Calculated properties

Calculations on lanthanum and hydrogen co-doped monoclinic ZrO2 (P21/c) with cation-site and anion-site dopant fractions of 3.12% and 1.56% respectively (zero external stress, random alloy modelled by one Zr31LaO63H SQS) with r²SCAN+rVV10 yield an effective CN of H of 2.9 and a mean H bond length of 2.091 Å.